Simulation summary

At the r²SCAN+D3(BJ) level, AsC$_{2}$GeZr$_{4}$ (space group P$\bar{6}$m2) shows a density of states within about 0.2 eV of the Fermi level of 0.349 states/eV per atom. According to LDA, Cl substituting for Te (ClTe) (site 1 of 4) in SeTeZr (space group Cm) (substitution level 1/12) (remark: doubtful: it includes the strain energy of another functional's geometry) has a substitution energy of -1.62 eV. At the MACE-MPA-0 (machine-learned potential) level, Y3RhAgPdGa3 (space group P-6) shows a bulk modulus of 82 GPa. At the HSE06 level, a (100)-oriented film of RhSiTi (thickness: approx. 12 Å) shows a work function of 3.34 eV. At the SevenNet-0+D3(BJ) (machine-learned potential) level, Ge substituting for As (GeAs) (next to 4 In) in As$_{2}$Ga$_{2}$In$_{3}$Sb$_{3}$ (space group R3m) (substitution level 1/8) shows a substitution energy of 0.63 eV. According to HISS+SOC, strontium tellurate (001) (space group P2/c) (10.6 Å thick film) has a calculated smallest direct gap of 4.896 eV. At the SevenNet-l3i5 (machine-learned potential) level, Ca$_{4}$In$_{5}$Y (space group P4/mmm) shows an elastic constant C44 of 20.49 GPa and a Poisson's ratio (Hill average) of 0.357. According to PBEsol, Mg$_{2}$Pb$_{4}$SSn$_{2}$Te$_{7}$ (space group P1) has a formation energy of -0.48 eV per atom.